Calculated properties

IrPd$_{4}$Zn$_{5}$ in P4/mmm
functional: r2SCAN
ρλ along the worst axis: 22.5 ×10⁻¹⁶ Ω m²

V2FeB2 in P4/mbm
functional: r2SCAN
absorption cross section per unit volume of a small sphere in water from 400 to 700 nm: 12 μm²/μm³
absorption cross section per unit volume of a small sphere in water from 700 to 1350 nm: 4.1 μm²/μm³

Ti$_{4}$Ge$_{2}$CN in P$\bar{3}$m1
functional: r2SCAN
interband part of Im ε(ω) at a photon energy of 0.5 eV: 44
interband part of Im ε(ω) at a photon energy of 0.75 eV: 35
interband part of Im ε(ω) at a photon energy of 1 eV: 34
interband part of Im ε(ω) at a photon energy of 1.25 eV: 21
interband part of Im ε(ω) at a photon energy of 1.5 eV: 18
interband part of Im ε(ω) at a photon energy of 2 eV: 18

C$_{14}$H$_{12}$N$_{2}$O$_{4}$SZn in P$\bar{1}$
functional: r2SCAN+rVV10
energy separation between the two highest valence bands: 0.09 eV

Ag$_{5}$SbS$_{4}$ in Immm
functional: r2SCAN
minimum Ag–S interatomic distance: 2.52 Å
minimum Sb–S interatomic distance: 2.74 Å

Li$_{4}$I$_{2}$BrCl in Pmn2$_{1}$
functional: HSE06
calculated lowest direct bandgap: 5.48 eV
calculated electronic band gap E$_{g}$ with SOC included: 5.26 eV
calculated lowest direct energy gap with spin–orbit effects: 5.26 eV

Sc$_{6}$CuGa$_{5}$ in Cmmm
functional: r2SCAN
interband part of Im ε(ω) at a photon energy of 3 eV: 15
interband part of Im ε(ω) at a photon energy of 5 eV: 9.0

K$_{2}$PaF$_{6}$ in P$\bar{6}$2m
functional: r2SCAN
magnetic moment: 0.00 Bohr magnetons per atom

BiIn$_{2}$GaSe$_{6}$ in C2/c
functional: r2SCAN+rVV10
electron occupation of the 4s subshell per gallium atom: 1.0
occupied Ga 4s band center relative to the valence band maximum: -7.02 eV
electron occupation of the 4p subshell per gallium atom: 1.7
electron occupation of the 4p subshell per selenium atom: 4.5
occupied Se 4p band center relative to the valence band maximum: -2.22 eV

ScTiGe in P$\bar{6}$2m
functional: r2SCAN
formation enthalpy: -0.72 eV/atom

MgPt$_{2}$Zn in I4/mmm
functional: r2SCAN
orbital-resolved DOS at E$_{F}$ for Pt 5d (eV⁻¹ per Pt atom): 0.17
orbital-resolved DOS at E$_{F}$ for Zn 3d (eV⁻¹ per Zn atom): 0.006

Mn$_{4}$(P$_{4}$O$_{13}$)(PO$_{4}$)(P$_{2}$O$_{7}$) in P$\bar{1}$
functional: r2SCAN+U
incompressibility: 73 GPa